Relaxed structures from a DFT study of Ge on Ga's site at the As core of the Lomer edge dislocation in GaAs (F-43m)

They can include metastable forms and reference structures, such as a clean host or a free molecule. Learned potentials proposed many of the starting structures, and made any amorphous part.

The defect in the dipole's cell (As280Ga279Ge, charge +1), relaxed in r2SCAN:
560
Lattice="19.9079 -20.1493 -2.0116 19.9108 20.1493 1.9971 0 0 16.0337" pbc="T T T"
Ga 19.957 -18.005 -0.003
As 22.046 -16.567 -0.008
As 18.08 -16.513 -0.009
Ga 24.429 -12.285 -0.009
Ga 20.438 -12.249 -0.008
Ga 16.544 -12.138 -0.005
Ga 12.63 -11.976 -0.004
As 26.509 -10.885 -0.01
As 18.531 -10.754 -0.007
As 22.451 -10.814 -0.01
As 10.614 -10.674 -0.004
As 14.637 -10.678 -0.006
Ga 8.635 -6.676 -0.003
Ga 12.597 -6.674 -0.005
Ga 16.494 -6.565 -0.006
Ga 20.36 -6.477 -0.008
Ga 24.365 -6.474 -0.01
Ga 28.448 -6.39 -0.011
Ga 32.583 -6.383 -0.012
As 10.615 -5.361 -0.004
As 6.73 -5.225 -0.003
As 14.501 -5.224 -0.005
As 18.35 -5.038 -0.007
As 22.31 -5.029 -0.009
As 26.343 -4.979 -0.01
As 34.701 -4.978 -0.013
As 30.511 -4.864 -0.012
Ga 9.399 -1.239 -0.004
Ga 11.833 -1.238 -0.004
Ga 5.556 -0.824 -0.002
Ga 15.675 -0.822 -0.007
Ga 1.546 -0.747 -0.001
Ga 19.685 -0.744 -0.008
Ga 23.716 -0.702 -0.009
Ga 37.351 -0.725 -0.014
Ga 27.788 -0.632 -0.011
Ge 33.257 -0.582 -0.013
As 19.565 -19.404 2
Ga 18.293 -15.092 2
Ga 22.259 -15.142 1.997
As 20.33 -13.673 1.996
As 24.346 -13.738 1.995
As 16.479 -13.516 1.999
Ga 18.527 -9.36 1.998
Ga 22.448 -9.369 1.995
Ga 26.493 -9.397 1.995
Ga 30.522 -9.404 1.992
Ga 10.615 -9.332 2
Ga 14.625 -9.332 1.999
As 8.607 -8.018 2.001
As 12.622 -8.016 1.999
As 16.576 -7.933 1.998
As 20.467 -7.9 1.996
As 24.458 -7.932 1.995
As 28.506 -7.878 1.995
Ga 10.616 -4.03 2
Ga 6.849 -3.866 2.001
Ga 14.384 -3.864 1.999
Ga 18.154 -3.626 1.997
Ga 22.118 -3.599 1.996
Ga 26.193 -3.53 1.996
Ga 34.868 -3.519 1.979
Ga 30.447 -3.372 1.98
As 8.792 -2.511 2
As 12.439 -2.512 2
As 5.126 -2.215 2.003
As 16.107 -2.213 1.998
As 20.042 -2.148 1.997
As 24.046 -2.118 1.996
As 37.013 -2.118 1.997
As 28.191 -2.023 1.997
As 32.841 -2.01 1.985
Ga 8.185 1.909 2.002
Ga 13.049 1.909 1.998
Ga 4.057 2.096 2.004
Ga 17.177 2.098 1.997
Ga 21.188 2.145 1.996
Ga 25.124 2.205 1.998
Ga 35.926 2.221 2.028
Ga 28.795 2.668 1.994
Ga 32.272 2.689 2.036
As 10.616 3.107 2
As 6.241 3.467 2.002
As 14.992 3.468 1.998
As 19.096 3.584 1.997
As 23.066 3.635 1.997
As 26.773 3.923 1.992
As 34.287 3.942 1.994
As 30.526 4.268 1.987
Ga 8.598 7.717 2.001
Ga 12.633 7.717 1.999
Ga 16.712 7.865 1.998
Ga 20.704 7.898 1.997
Ga 24.598 8.004 1.995
Ga 28.512 8.169 1.993
As 10.616 9.243 2
As 14.63 9.266 1.999
As 18.69 9.336 1.998
As 22.612 9.393 1.995
As 26.504 9.468 1.994
Ga 24.649 13.582 1.995
Ga 16.776 13.675 1.999
Ga 20.783 13.669 1.997
As 18.832 15.12 1.997
As 22.792 15.11 1.996
Ga 19.959 -18.001 4.004
As 22.049 -16.565 4.001
As 18.081 -16.51 4.003
Ga 24.43 -12.284 3.999
Ga 20.439 -12.249 4.001
Ga 16.545 -12.138 4.004
Ga 12.629 -11.978 4.004
As 26.509 -10.885 3.999
As 18.531 -10.753 4.002
As 22.451 -10.813 3.999
As 10.614 -10.675 4.004
As 14.636 -10.679 4.002
Ga 8.635 -6.676 4.006
Ga 12.597 -6.675 4.003
Ga 16.494 -6.565 4.003
Ga 20.361 -6.477 4
Ga 24.367 -6.473 3.999
Ga 28.458 -6.378 3.996
Ga 32.583 -6.375 3.992
As 10.615 -5.362 4.005
As 6.729 -5.225 4.005
As 14.502 -5.225 4.003
As 18.351 -5.038 4.001
As 22.312 -5.029 4
As 26.347 -4.978 4
As 34.692 -4.963 3.991
As 30.524 -4.845 3.996
Ga 9.4 -1.238 4.005
Ga 11.834 -1.239 4.005
Ga 5.56 -0.823 4.008
Ga 15.675 -0.822 4.002
Ga 1.552 -0.744 4.01
Ga 19.685 -0.743 4.001
Ga 23.717 -0.7 4.002
Ga 37.345 -0.698 4.004
Ga 27.802 -0.621 4.007
Ga 33.258 -0.595 4.007
As 7.753 0.53 4.007
As 13.48 0.53 4.003
As 3.683 0.694 4.009
As 17.551 0.695 4.001
As 21.58 0.744 4.001
As 25.614 0.815 4.002
As 35.448 0.817 4.009
As 29.277 1.337 4.002
As 31.765 1.34 4.012
Ga 10.616 4.633 4.004
Ga 6.403 4.91 4.006
Ga 14.831 4.91 4.003
Ga 18.883 5.007 4.001
Ga 22.849 5.052 4.001
Ga 26.681 5.3 3.997
Ga 34.376 5.315 4.004
Ga 30.526 5.573 3.996
As 8.581 6.214 4.005
As 12.651 6.214 4.004
As 16.794 6.412 4.002
As 20.813 6.475 4.001
As 24.667 6.625 3.998
As 28.517 6.831 3.995
As 32.533 6.836 3.995
Ga 14.644 10.754 4.003
Ga 18.692 10.78 4.002
Ga 22.616 10.786 4
Ga 26.517 10.814 3.999
As 16.68 12.22 4.003
As 20.675 12.247 4.001
As 24.566 12.214 3.999
As 12.629 12.275 4.004
Ga 19.032 16.546 4.003
Ga 22.991 16.521 4.001
As 21.103 18.001 4.002
As 19.563 -19.405 6.005
Ga 18.296 -15.09 6.005
Ga 22.261 -15.14 6.004
As 20.332 -13.672 6.005
As 24.348 -13.737 6.004
As 16.478 -13.518 6.006
Ga 18.528 -9.359 6.006
Ga 22.45 -9.368 6.004
Ga 26.496 -9.393 6.002
Ga 30.524 -9.399 6
Ga 10.615 -9.332 6.008
Ga 14.624 -9.333 6.007
As 8.607 -8.018 6.01
As 12.622 -8.017 6.007
As 16.575 -7.934 6.007
As 20.468 -7.9 6.005
As 24.459 -7.931 6.003
As 28.51 -7.872 6.002
Ga 10.616 -4.029 6.008
Ga 6.849 -3.865 6.009
Ga 14.386 -3.864 6.008
Ga 18.155 -3.626 6.005
Ga 22.122 -3.598 6.004
Ga 26.208 -3.522 6.004
Ga 34.839 -3.516 6.001
Ga 30.513 -3.353 6.002
As 8.792 -2.511 6.008
As 12.44 -2.513 6.009
As 5.125 -2.215 6.011
As 16.108 -2.213 6.006
As 20.044 -2.149 6.005
As 24.051 -2.119 6.004
As 37.002 -2.118 6.002
As 28.213 -2.025 6.005
As 32.832 -2.023 5.994
Ga 8.186 1.91 6.011
Ga 13.049 1.91 6.007
Ga 4.06 2.098 6.013
Ga 17.177 2.098 6.005
Ga 21.187 2.145 6.005
Ga 25.123 2.206 6.006
Ga 35.933 2.216 6.01
Ga 28.789 2.681 6.005
Ga 32.26 2.687 6.011
As 10.617 3.108 6.009
As 6.243 3.468 6.011
As 14.991 3.468 6.007
As 19.095 3.584 6.006
As 23.064 3.636 6.005
As 26.767 3.93 6.003
As 34.284 3.933 6.002
As 30.523 4.276 6.002
Ga 8.599 7.718 6.009
Ga 12.633 7.718 6.008
Ga 16.711 7.866 6.006
Ga 20.703 7.899 6.005
Ga 24.598 8.004 6.002
Ga 28.512 8.168 6.001
As 10.616 9.245 6.009
As 14.63 9.267 6.008
As 18.689 9.337 6.007
As 22.612 9.392 6.003
As 26.505 9.467 6.002
Ga 24.649 13.582 6.003
Ga 16.769 13.684 6.003
Ga 20.781 13.67 6.006
As 18.83 15.121 6.008
As 22.791 15.11 6.005
Ga 19.959 -18.001 8.006
As 22.049 -16.565 8.008
As 18.081 -16.51 8.007
Ga 24.431 -12.283 8.008
Ga 20.439 -12.248 8.009
Ga 16.545 -12.138 8.009
Ga 12.629 -11.978 8.012
As 26.511 -10.882 8.007
As 18.532 -10.753 8.01
As 22.452 -10.813 8.008
As 10.614 -10.675 8.013
As 14.636 -10.679 8.011
Ga 8.635 -6.676 8.014
Ga 12.597 -6.674 8.011
Ga 16.495 -6.565 8.011
Ga 20.362 -6.476 8.009
Ga 24.37 -6.471 8.007
Ga 28.463 -6.375 8.006
Ga 32.583 -6.373 8.005
As 10.615 -5.362 8.012
As 6.73 -5.225 8.014
As 14.502 -5.225 8.012
As 18.352 -5.038 8.009
As 22.313 -5.029 8.008
As 26.35 -4.977 8.006
As 34.697 -4.972 8.004
As 30.524 -4.848 8.005
Ga 9.401 -1.238 8.012
Ga 11.834 -1.239 8.013
Ga 5.56 -0.823 8.015
Ga 15.675 -0.822 8.01
Ga 1.551 -0.743 8.016
Ga 19.686 -0.743 8.009
Ga 23.719 -0.699 8.008
Ga 37.336 -0.696 8.003
Ga 27.807 -0.62 8.006
Ga 33.24 -0.615 8.004
As 7.753 0.53 8.015
As 13.48 0.53 8.011
As 3.683 0.694 8.016
As 17.552 0.695 8.009
As 21.581 0.744 8.009
As 25.616 0.815 8.008
As 35.438 0.817 8.003
As 29.279 1.339 8.006
As 31.767 1.341 8.004
Ga 10.617 4.634 8.013
Ga 6.405 4.91 8.015
Ga 14.83 4.91 8.011
Ga 18.882 5.008 8.01
Ga 22.848 5.053 8.009
Ga 26.678 5.304 8.007
Ga 34.374 5.311 8.004
Ga 30.524 5.579 8.006
As 8.582 6.215 8.014
As 12.651 6.215 8.012
As 16.793 6.413 8.011
As 20.811 6.476 8.01
As 24.664 6.628 8.008
As 28.514 6.835 8.007
As 32.534 6.836 8.005
Ga 14.643 10.758 8.011
Ga 18.69 10.784 8.009
Ga 22.616 10.786 8.008
Ga 26.518 10.812 8.007
As 16.678 12.225 8.009
As 20.675 12.247 8.01
As 24.567 12.213 8.007
As 12.63 12.281 8.011
Ga 22.99 16.521 8.009
Ga 19.024 16.552 8.012
As 21.101 18 8.01
As 19.565 -19.404 10.01
Ga 18.294 -15.092 10.01
Ga 22.26 -15.141 10.012
As 20.33 -13.673 10.013
As 24.347 -13.738 10.011
As 16.479 -13.516 10.014
Ga 18.528 -9.36 10.014
Ga 22.45 -9.368 10.012
Ga 26.496 -9.393 10.011
Ga 30.524 -9.399 10.011
Ga 10.615 -9.331 10.017
Ga 14.625 -9.332 10.015
As 8.607 -8.018 10.018
As 12.623 -8.016 10.016
As 16.576 -7.933 10.015
As 20.468 -7.9 10.013
As 24.46 -7.931 10.011
As 28.51 -7.872 10.01
Ga 10.616 -4.029 10.017
Ga 6.849 -3.865 10.018
Ga 14.386 -3.864 10.016
Ga 18.156 -3.626 10.013
Ga 22.122 -3.598 10.012
Ga 26.208 -3.522 10.009
Ga 34.839 -3.516 10.007
Ga 30.514 -3.353 10.009
As 8.792 -2.511 10.016
As 12.44 -2.513 10.017
As 5.125 -2.215 10.019
As 16.108 -2.214 10.014
As 20.044 -2.149 10.013
As 24.051 -2.119 10.011
As 37.002 -2.118 10.004
As 28.213 -2.025 10.008
As 32.832 -2.023 10.014
Ga 8.187 1.91 10.018
Ga 13.049 1.91 10.015
Ga 4.06 2.098 10.02
Ga 17.177 2.098 10.013
Ga 21.187 2.145 10.012
Ga 25.123 2.206 10.01
Ga 35.933 2.216 9.995
Ga 28.789 2.68 10.008
Ga 32.26 2.687 9.998
As 10.617 3.108 10.017
As 6.243 3.468 10.019
As 14.991 3.468 10.015
As 19.095 3.584 10.014
As 23.064 3.636 10.013
As 26.767 3.93 10.011
As 34.284 3.933 10.007
As 30.523 4.276 10.009
Ga 8.6 7.72 10.018
Ga 12.634 7.72 10.016
Ga 16.71 7.867 10.015
Ga 20.702 7.9 10.014
Ga 24.598 8.004 10.013
Ga 28.512 8.168 10.012
As 10.617 9.247 10.017
As 14.63 9.27 10.016
As 18.687 9.34 10.015
As 22.612 9.393 10.013
As 26.505 9.467 10.013
Ga 24.649 13.582 10.011
Ga 16.77 13.682 10.015
Ga 20.781 13.671 10.014
As 18.83 15.121 10.014
As 22.792 15.109 10.013
Ga 19.958 -18.005 12.014
As 22.046 -16.566 12.016
As 18.08 -16.513 12.018
Ga 24.429 -12.285 12.015
Ga 20.438 -12.249 12.017
Ga 16.545 -12.138 12.018
Ga 12.63 -11.976 12.019
As 26.509 -10.885 12.014
As 18.531 -10.754 12.019
As 22.451 -10.813 12.016
As 10.614 -10.674 12.021
As 14.637 -10.678 12.019
Ga 8.635 -6.676 12.022
Ga 12.597 -6.674 12.02
Ga 16.494 -6.564 12.019
Ga 20.361 -6.477 12.017
Ga 24.367 -6.473 12.014
Ga 28.459 -6.378 12.016
Ga 32.583 -6.375 12.018
As 10.615 -5.361 12.021
As 6.729 -5.225 12.022
As 14.502 -5.224 12.02
As 18.351 -5.038 12.018
As 22.312 -5.028 12.016
As 26.347 -4.978 12.013
As 34.693 -4.963 12.018
As 30.524 -4.845 12.015
Ga 9.4 -1.239 12.021
Ga 11.834 -1.239 12.021
Ga 5.56 -0.823 12.023
Ga 15.675 -0.822 12.018
Ga 1.552 -0.744 12.022
Ga 19.685 -0.743 12.017
Ga 23.717 -0.7 12.014
Ga 37.345 -0.698 12.002
Ga 27.802 -0.621 12.006
Ga 33.257 -0.595 12.001
As 7.753 0.53 12.023
As 13.48 0.53 12.019
As 3.683 0.694 12.024
As 17.552 0.695 12.017
As 21.58 0.744 12.016
As 25.614 0.815 12.015
As 35.448 0.817 11.996
As 29.277 1.336 12.011
As 31.765 1.34 11.997
Ga 10.617 4.633 12.021
Ga 6.404 4.91 12.023
Ga 14.831 4.91 12.019
Ga 18.883 5.008 12.018
Ga 22.849 5.053 12.017
Ga 26.681 5.3 12.017
Ga 34.376 5.315 12.004
Ga 30.527 5.573 12.015
As 8.582 6.215 12.022
As 12.651 6.215 12.02
As 16.794 6.413 12.019
As 20.812 6.476 12.017
As 24.667 6.625 12.017
As 28.517 6.831 12.018
As 32.533 6.836 12.014
Ga 14.643 10.759 12.021
Ga 18.689 10.784 12.02
Ga 22.615 10.786 12.017
Ga 26.517 10.814 12.016
As 16.678 12.225 12.022
As 20.674 12.248 12.018
As 24.566 12.214 12.016
As 12.63 12.281 12.022
Ga 22.99 16.522 12.017
Ga 19.024 16.552 12.017
As 21.101 18 12.017
As 19.554 -19.402 14.022
Ga 18.292 -15.092 14.022
Ga 22.259 -15.143 14.021
As 20.329 -13.674 14.021
As 24.346 -13.738 14.02
As 16.478 -13.516 14.023
Ga 18.527 -9.36 14.022
Ga 22.448 -9.369 14.02
Ga 26.493 -9.397 14.018
Ga 30.522 -9.404 14.018
Ga 10.615 -9.331 14.025
Ga 14.625 -9.331 14.023
As 8.607 -8.018 14.026
As 12.623 -8.016 14.024
As 16.576 -7.933 14.023
As 20.467 -7.9 14.021
As 24.458 -7.931 14.019
As 28.506 -7.878 14.017
Ga 10.616 -4.029 14.025
Ga 6.849 -3.865 14.026
Ga 14.384 -3.864 14.024
Ga 18.154 -3.626 14.022
Ga 22.118 -3.599 14.02
Ga 26.193 -3.53 14.017
Ga 34.867 -3.519 14.029
Ga 30.449 -3.371 14.031
As 8.792 -2.511 14.025
As 12.439 -2.512 14.026
As 5.126 -2.214 14.027
As 16.107 -2.213 14.023
As 20.042 -2.148 14.021
As 24.046 -2.118 14.019
As 37.012 -2.118 14.009
As 28.191 -2.023 14.016
As 32.841 -2.01 14.023
Ga 8.185 1.909 14.027
Ga 13.049 1.91 14.023
Ga 4.058 2.096 14.029
Ga 17.177 2.098 14.022
Ga 21.188 2.145 14.021
Ga 25.124 2.205 14.018
Ga 35.926 2.221 13.977
Ga 28.795 2.667 14.019
Ga 32.273 2.689 13.974
As 10.616 3.108 14.025
As 6.241 3.467 14.027
As 14.992 3.468 14.023
As 19.096 3.584 14.022
As 23.066 3.635 14.021
As 26.774 3.923 14.022
As 34.287 3.942 14.014
As 30.526 4.268 14.024
Ga 8.599 7.718 14.026
Ga 12.634 7.718 14.025
Ga 16.711 7.865 14.023
Ga 20.704 7.898 14.022
Ga 24.598 8.005 14.02
Ga 28.512 8.169 14.019
As 10.616 9.245 14.025
As 14.63 9.267 14.024
As 18.689 9.336 14.023
As 22.612 9.393 14.021
As 26.504 9.468 14.02
Ga 24.649 13.583 14.02
Ga 16.769 13.684 14.028
Ga 20.781 13.67 14.022
As 18.83 15.121 14.021
As 22.791 15.11 14.021
As 7.75 0.529 16.031
As 13.48 0.53 16.028
As 3.677 0.693 16.033
As 17.552 0.695 16.026
As 21.581 0.744 16.025
As 25.613 0.817 16.025
As 35.462 0.823 16.02
As 29.281 1.316 16.024
As 31.788 1.376 16.022
Ga 10.616 4.633 16.03
Ga 6.403 4.909 16.031
Ga 14.831 4.909 16.028
Ga 18.884 5.007 16.026
Ga 22.85 5.052 16.026
Ga 26.681 5.301 16.024
Ga 34.374 5.315 16.021
Ga 30.528 5.579 16.022
As 8.581 6.214 16.03
As 12.651 6.214 16.029
As 16.795 6.412 16.027
As 20.813 6.475 16.026
As 24.667 6.626 16.024
As 28.517 6.832 16.023
As 32.535 6.839 16.021
Ga 14.644 10.754 16.029
Ga 18.692 10.78 16.027
Ga 22.616 10.786 16.025
Ga 26.517 10.814 16.024
As 16.68 12.22 16.027
As 20.675 12.247 16.026
As 24.566 12.214 16.024
As 12.629 12.275 16.029
Ga 19.031 16.546 16.026
Ga 22.991 16.521 16.026
As 21.102 18.001 16.024
